With ωB97M-V/C-PCM//B3LYP-D4, we obtain for the aqueous cleavage of the Si-Si bond of SiH(OSiH3)2-SiH3 (a cluster model of silicon's native oxide) by water (helped by NH3) (3 further explicit waters, etchant at 1 mol/L, associative path) (remark: this method missed its lab check) a complexation free energy at 25 °C (reactant complex minus separated reactants) of 40.8 kJ mol⁻¹, a Gibbs free energy of the first transition state (Si-O bond formation and H transfer) relative to the separated reactants at 25 °C of 56.6 kJ mol⁻¹, a ΔG of the first intermediate (adduct) vs. separated reactants at 25 °C of 35.1 kJ mol⁻¹, a G_rel of the second TS (Si–Si bond rupture, 25 °C, zero at the isolated reactants) of 55.0 kJ mol⁻¹, a relative Gibbs energy ΔG of INT2 (bond cleaved, incoming group bound to the central atom, 25 °C, separated reactants as zero) of 23.7 kJ mol⁻¹ and a ΔG(separated reactants → product complex) at 25 °C of -94.9 kJ mol⁻¹.
Calculations on the cleavage of the Si–N bond by aqueous HF2⁻ in the SiF3-N(CH3)SiH3 cluster model of SiCN (3 extra explicit H2O, [etchant] = 1 M, associative pathway) with ωB97M-V/C-PCM//B3LYP-D4 (remark: this method missed its lab check) yield a complexation free energy at 25 °C (reactant complex minus separated reactants) of 33.3 kJ mol⁻¹, a first transition-state free energy referenced to the reactants at infinite separation (silicon–fluorine bond formation, 25 °C) of 33.6 kJ mol⁻¹, a ΔG of the first intermediate (adduct) vs. separated reactants at 25 °C of -10.6 kJ mol⁻¹, a free energy of the hydrogen-transfer transition state TS2 with respect to the isolated reactants at 25 °C of 6.0 kJ mol⁻¹, a free energy of intermediate 2 (an adduct) with respect to the isolated reactants at 25 °C of -8.6 kJ mol⁻¹ and a relative Gibbs energy of the third transition state (Si-O bond formation, 25 °C, separated reactants = 0) of -2.0 kJ mol⁻¹.
With ωB97M-V/SMD//B3LYP-D4, we obtain for the aqueous cleavage of the Si-O bond of SiF-O at a corner of the cage Si4O6, whose other corners bear H (a cluster model of SiO2) by water (helped by H3PO4) (3 extra explicit H2O, [etchant] = 1 M, associative pathway) (remark: this method missed its lab check) a complexation free energy at 25 °C (reactant complex minus separated reactants) of 24.0 kJ mol⁻¹, a first transition-state free energy referenced to the reactants at infinite separation (silicon–oxygen bond formation, 25 °C) of 34.0 kJ mol⁻¹, a ΔG of the first intermediate (adduct) vs. separated reactants at 25 °C of 24.3 kJ mol⁻¹, a ΔG(separated reactants → TS2) at 25 °C with 2 H transfers in TS2 of 40.5 kJ mol⁻¹, a free energy of intermediate 2 (an adduct) with respect to the isolated reactants at 25 °C of 27.9 kJ mol⁻¹ and a relative Gibbs energy of TS3 (Si-O scission and H transfer, 25 °C, separated reactants = 0) of 30.0 kJ mol⁻¹.
Calculations on Si-H oxidation of SiH2(OH)-H by HO2⁻(aq) (multistep oxidation in 1 M etchant with 3 extra explicit solvent waters) with ωB97M-V/SMD//B3LYP-D4 (remark: this method missed its lab check) yield a complexation free energy at 25 °C (reactant complex minus separated reactants) of -7.7 kJ mol⁻¹, a first transition-state free energy referenced to the reactants at infinite separation (silicon–oxygen bond formation, 25 °C) of 20.4 kJ mol⁻¹, a Gibbs free energy of the intermediate (adduct) relative to the separated reactants at 25 °C of -7.5 kJ mol⁻¹, a ΔG(TS2) vs. separated reactants (O–H formation, Si–H and O–O scission, H transfer, 25 °C) of 55.8 kJ mol⁻¹ and a ΔG(separated reactants → product complex) at 25 °C of -444.6 kJ mol⁻¹.